Simulation summary

formula	symmetry	system	method	remark	surface formation energy [J m⁻²]	expt.
tetragonal germanium(IV) sulfide (110) surface	No. 122	11.8 Å film	PBEsol	-	0.60	-
HInO2 (100) surface	No. 31	13.3 Å film	PBE	-	1.09	-
PdNi	P-6m2	(11-20) surface, 9.3 Å film	r2SCAN	doubtful: it includes the strain energy of another functional's geometry	1.59	-
CoAl3	Pm-3m	(111) surface, 8.7 Å film	PET-OMat-S (machine-learned potential)	-	0.86	-
beta-tin(IV) nitride (0001) surface	-	8.7 Å film	PET-OMAD-S (machine-learned potential)	-	1.67	-
B20 nickel monosilicide (001) surface	-	6.7 Å film	MACE-MPA-0 (machine-learned potential)	-	1.25	-
2H-gallium(III) antimonide (10-10) surface	-	3.7 Å film	PET-OMAD-S (machine-learned potential)	-	0.42	-
In2TeSe (110) surface	No. 123	6.1 Å film	AM05	doubtful: it includes the strain energy of another functional's geometry	0.16	-
TiWN2 (11-20) surface	No. 187	4.3 Å film	PBEsol	-	3.21	-
NbPt2 (001) surface	No. 71	16.9 Å film	MACE-MPA-0 (machine-learned potential)	-	2.01	-
VWMoSi6 (100) surface	No. 42	4.5 Å film	PET-MAD-S 1.6 (machine-learned potential)	-	2.24	-
CdHgSTe	P3m1	(11-20) surface, 6.6 Å film	SevenNet-l3i5 (machine-learned potential)	-	0.10	-
NiFe (001) surface	No. 51	12.9 Å film	MACE-MPA-0 (machine-learned potential)	-	2.38	-
AlGa3As4 (010) surface	No. 8	9.9 Å film	PBEsol	doubtful: it includes the strain energy of another functional's geometry	0.67	-
stishovite (SiO2)	P42/mnm	(110) surface, 5.9 Å film	PBE+D3	doubtful: it includes the strain energy of another functional's geometry	1.30	SiO2 (amorphous): mean surface energy 0.259 J/m² (296 K, heat of solution)
HgP4	P21/c	(010) surface, 15.6 Å film	PBEsol	-	0.65	-